Calculated properties

r2SCANh+D4 run on alpha-CdSO4 [Pmn21], (100) surface, 6.5 Å film finished: electron affinity (EA) = 3.93 eV